Calculated properties

Crystal  Space group  Case  Functional  Remark  Result
alpha-aluminum oxide  -  nickel interstitial (Ni_{i}), charge +3, spin 1/2, about Ci symmetry, nucleus: O with 4 Al at 1.89 to 2.09 Å and 1 Ni at 1.98 Å, 1.98 Å from the atom with the most spin, mean of 2 alike  DD-PBE0 on HSE06 geometries  -  ¹⁷O isotropic hyperfine coupling constant -51.0 MHz; A_dip(¹⁷O) (A∥ = A_iso + 2A_dip) -19.3 MHz; ¹⁷O quadrupolar coupling constant CQ 2.37 MHz; integrated spin magnetization in the atom's Voronoi volume 0.101 electrons
hexagonal gallium(III) nitride  -  vacant nitrogen site adjacent to a cadmium atom occupying a gallium lattice site (Va_{N}–Cd_{Ga}), charge +1, spin 1/2, about Cs symmetry, nucleus: Ga with 3 N at 1.89 Å, 3.24 Å from the atom with the most spin  DD-PBE0 on HSE06 geometries  this charge is never the stable one  nuclear quadrupole coupling constant (NQCC) of gallium-69 90.8 MHz; integrated spin magnetization in the atom's Voronoi volume 0.108 electrons
ordered Mg0.125Zn0.875Se  F-43m  potassium interstitial (K_{i}), atomically ordered alloy  r2SCAN with HSE06 band edges  a lower state may be missing  highest stable charge q 1 e; minimum stable charge state 0.00 e
RuCl4* on CsCl-structured RuSi(110), Ru/Si-terminated, precovered with 12.3 H nm⁻²  -  lateral cell area: 0.97 nm²  r2SCAN+rVV10//rev-vdW-DF2  the same calculation in rev-vdW-DF2 missed its lab check on clean surfaces; the surface itself rearranges; the layer rearranges into a higher form than its reference, and a lower one may exist; may be bound too weakly, as this method favours another spin  binding energy to the surface (negative if bound) -2.14 eV; adsorption energy difference from the bare surface (positive if weaker) 2.46 eV
bare Ni(111)  -  ordered monolayer of the carboxylic acid C12H25NO2 (R-COOH → RCOO* + ½ H2, R = 11-aminoundecyl), 4.81 molecules per nm², 1 per cell  r2SCAN+rVV10 on rev-vdW-DF2 geometries  not checked against measurements; uncertain by about 0.2 μB  spin moment of the ferromagnetic slab after coating minus that before 0.0 μB per molecule
TiN(111), with a full layer of NH in the places of the next N  -  surface N atom (bonded to 3 Ti, and to Ga of the adsorbate; level with the adsorbate-free surface's top heavy atom) beside the adsorbed product of the step N-H* + GaMe3 → N-GaMe2* + CH4, coverage 1.08 per nm²  r2SCAN on r2SCAN+rVV10 geometries  an idealized termination; the product may have lower forms  initial-state Bader charge of N (no core hole) -1.54 e; N Bader charge (core-hole state, incl. hole charge) -1.34 e
the gas-phase dissociation Ti(vinyl)(NMe2)3 → Ti(vinyl)(NMe2)2 + NMe2  -  -  ωB97M-V//ωB97X-D3(BJ)  not checked against measurements  bond cleavage energy at 0 K 3.30 eV
a-In–Ga–Zn–O with cation ratio In:Ga:Zn = 1:3:6  -  In atom (bonded to 5 O; 3.65 Å from the defect) at an O vacancy with one H 2.4 Å away (charge -1; as H on metal; the missing O was bonded to 2 In, 1 Ga and 1 Zn; the metals nearest to the vacant site are In at 1.7 Å, Ga at 1.9 Å, Zn at 2.3 Å, In at 2.6 Å and Zn at 3.4 Å)  LAK on r2SCAN geometries  such values missed their lab check, which had only other elements; a learned potential made the glass; it may ionize in a larger cell; metals trap two of the electrons, and in HSE06 such forms are almost never as stable as charge +1  ¹¹⁵In quadrupolar coupling constant C_Q 244 MHz
CH2CHCH/RhAl(110) adsorption system (Al/Rh-terminated, 11.9 Al/nm² preadsorbed)  -  lateral cell area: 1.01 nm²  rev-vdW-DF2  this method missed its lab check on clean surfaces  formation energy relative to CH4(g) and H2(g) 2.75 eV; adsorption energy difference from the bare surface (positive if weaker) -0.47 eV
w-aluminum nitride  -  nitrogen self-interstitial adjacent to a scandium atom occupying an aluminum lattice site (N_{i}–Sc_{Al}), charge 0, spin 1/2, about Cs symmetry, nucleus: Al with 4 N at 1.87 to 1.90 Å, 4.49 Å from the atom with the most spin, mean of 2 alike  hybrid DFT (HSE06)  the isotropic part lacks core polarization  smallest-magnitude principal value of the ²⁷Al hyperfine tensor 10.7 MHz; intermediate-magnitude principal component of A(²⁷Al) 10.9 MHz; largest-magnitude principal value of the ²⁷Al hyperfine tensor 14.6 MHz
single interstitial Y atom in a-Ta50Si20N30  -  largest-void insertion with ionic relaxation, mean of the per-site values  RPBE on r2SCAN geometries  the same calculation in r2SCAN missed its lab check; a learned potential made the glass; other atoms move most in some hops; some hops don't start from their lowest state; an estimate, as the glass settled further at some sites; single hops understate the barrier to diffusion  solution energy at the saddle point of the lowest-barrier hop, relative to bulk Y 1.66 eV
cyclo[C(O)CCHCH2CHCCH2CH2] adsorbed on Pt(111)  -  -  optB88-vdW//rev-vdW-DF2  the same calculation in rev-vdW-DF2 missed its lab check  reaction energy to form it from the gases H2O, CH4 and H2 7.71 eV
amorphous In-Ga oxide (In:Ga = 1:2)  -  O atom (bonded to 3 Ga; 3.76 Å from the defect) at interstitial H (charge -1; as H on metal; nearest metals In at 1.8 Å, In at 2.0 Å, Ga at 2.7 Å, Ga at 2.9 Å and Ga at 3.0 Å)  LAK on r2SCAN geometries  such values missed their lab check; a learned potential made the glass; usually not the lowest form at this charge  ¹⁷O quadrupole coupling constant (C_Q) 5.24 MHz
single He atom inserted into amorphous Ti35Si22N43  -  mean over sampled cells, zero-point vibrations neglected  PBEsol on rescaled r2SCAN geometries  not checked against measurements; for H in metallic glasses such barriers are mostly above the measured ones; a learned potential made the glass  activation energy for permeation per atom, referenced to gaseous He 2.55 eV
Ga-vacancy defect near the interface of a pseudomorphically strained Al0.5Ga0.5N epilayer on GaN(0001)  -  3.5 Å inside Al0.5Ga0.5N, measured from interface 2 with the N-polar (000-1) face of GaN, bonded to 4 N  hybrid DFT (HSE06)  one site in one model; the defect moves or rebonds away from this site; this method missed its lab check  isotropic 14N hyperfine parameter at the most spin-polarized atom in charge state +2 53.6 MHz
single He atom inserted into amorphous TiN  -  in one cell, at the most stable site, with nearby atoms N 2.33, N 2.43, Ti 2.43, N 2.47, Ti 2.87, Ti 2.88, Ti 2.89, Ti 3.05 Å away  DFT (r2SCAN)  a learned potential made the glass  net Bader charge of the helium atom -0.06 e; approximate partial volume of He 2.2 Å^3; largest displacement magnitude among host atoms (on N) 0.06 Å